An O atom (bonded to 3 In; 3.21 Å from the defect) at an O vacancy (charge 0; the missing O was bonded to 2 In, 1 Ga and 1 Zn; nearest metals In at 1.9 Å, Zn at 2.0 Å, Ga at 2.0 Å, In at 2.1 Å and Zn at 3.3 Å) in amorphous InGaZnO4 was studied in r2SCAN meta-GGA (remark: such values missed their lab check; a learned potential made the glass), where its nuclear quadrupole coupling constant C_Q of ¹⁷O equals 4.41 MHz and its quadrupolar asymmetry equals 0.58.